Simulation summary

BaPb3Sn2 (space group P-3m1) by r²SCAN → net magnetization 0.00 Bohr magnetons per atom
LaCd2SbO6 (space group R-3) by r²SCAN → net magnetization 0.00 Bohr magnetons per atom
PaFeC2 (space group Amm2) by r²SCAN → net magnetization 0.00 Bohr magnetons per atom
Cu3S4 (space group P-3m1) by r²SCAN → net magnetization 0.00 Bohr magnetons per atom
LiIr2O6 (space group R3) by r²SCAN → net magnetization 0.00 Bohr magnetons per atom
BaBiPoTe2 (space group P4/nmm) by r2SCAN+rVV10 → net magnetization 0.00 Bohr magnetons per atom
LuCuTe2 (space group P3m1) by r2SCAN+rVV10 → net magnetization 0.00 Bohr magnetons per atom
Cs2TeSe2 (space group Pmmn) by r2SCAN+rVV10 → net magnetization 0.00 Bohr magnetons per atom
Ca2Tl5Sb (space group P4/mmm) by r²SCAN → net magnetization 0.00 Bohr magnetons per atom
CaBiO3 (space group R3) by r2SCAN+rVV10 → net magnetization 0.00 Bohr magnetons per atom
TiGaPo (space group P4/nmm) by r2SCAN+rVV10 (remark: the magnetic order is undecided) → net magnetization 0.00 Bohr magnetons per atom
ThGeTe (space group P4/nmm) by r2SCAN+rVV10 → net magnetization 0.00 Bohr magnetons per atom